1. beta-trisilicon tetranitride (P6_3/m, hexagonal), S_N, site: N 2c (3-fold axis), charge state: +1, 1E20 defects/cc, w/o free-carrier scattering, directional avg.: HSE06 (partly with r2SCAN force constants) + T-matrix and Boltzmann transport (remark: the same calculation in r2SCAN missed its lab check on dopants that give free carriers; the defect's scattering is probably a little low; this method makes the pure crystal's conductivity far too high; a defect's relative effect may be much too large) κ_L reduction at room temperature 40 %